DFT results

| compound | symmetry | system | method | remark | net spin within the atom's Voronoi cell [electrons] |
|---|---|---|---|---|---|
| zinc-blende GaAs | F-43m | Pt on Ga's site, charge +1, spin 1, about Cs symmetry, nucleus: Pt with 4 As at 2.42 to 2.44 Å, part of the defect and with the most spin | PBEsol on HSE06 geometries | the ground state is unsure; sensitive to the k-mesh | 0.501 |